Calculated properties

AlCoH<sub>6</sub> [R-3, No. 148]
functional: PBEsol
density: 3.04 g/cm3

LaLi<sub>3</sub>PSb [P2/m, No. 10]
functional: r2SCAN
density: 4.21 g/cm3
E<sub>compound</sub> − E<sub>competing</sub> phases: 44 meV/atom
cohesion energy: 3.49 eV/atom

Th3RuAl3Si2 [P-62m]
functional: r2SCAN
density: 8.16 g/cm3
E<sub>compound</sub> − E<sub>competing</sub> phases: 27 meV/atom
cohesion energy: 5.59 eV/atom
DOS at E<sub>F</sub>: 0.52 per eV per atom

LiSn2 [P4/mmm]
functional: r2SCAN
density: 5.83 g/cm3
E<sub>compound</sub> − E<sub>competing</sub> phases: 114 meV/atom
cohesion energy: 2.80 eV/atom
DOS at E<sub>F</sub>: 0.36 per eV per atom